Computed values

## amorphous indium gallium zinc oxide with an atomic ratio of In:Ga:Zn = 5:1:6, O atom (bonded to 3 In and 1 Zn; 3.89 Å from the defect) at an O vacancy with one H 2.7 Å away (charge -1; as H on metal; the missing O was bonded to 1 In and 3 Zn; the metals nearest to the vacant site are Zn at 1.6 Å, Zn at 1.8 Å, In at 2.0 Å, Zn at 2.2 Å and Zn at 3.1 Å)
DFT (r2SCAN) results
remark: not checked against measurements; a learned potential made the glass; it may ionize in a larger cell; metals trap two of the electrons, and in HSE06 such forms are almost never as stable as charge +1; without the cell's charged background, about 0.2 eV higher per unit of positive charge; with the core hole its sign may differ
initial-state O 1s binding-energy shift (relative to its element's mean in the defect-free film): -0.26 eV
initial-state O 1s binding-energy shift (relative to the same atom without the defect): -0.07 eV

## reduced-density amorphous InGaZnO₄ (ρ = 5.53 g cm⁻³), O atom (bonded to 2 Ga and 1 Zn; 2.48 Å from the defect) at an O vacancy with one H 4.3 Å away (charge +1; as H on metal; the missing O was bonded to 3 Ga and 1 Zn; the metals nearest to the vacant site are Ga at 2.1 Å, Zn at 2.2 Å, Ga at 2.4 Å, Ga at 2.5 Å and Ga at 3.1 Å)
DFT (r2SCAN) results
remark: not checked against measurements; a learned potential made the glass; the structure isn't a minimum in HSE06; without the cell's charged background, about 0.2 eV higher per unit of positive charge; with the core hole its sign may differ
initial-state O 1s binding-energy shift (relative to its element's mean in the defect-free film): 0.32 eV
initial-state O 1s binding-energy shift (relative to the same atom without the defect): 0.50 eV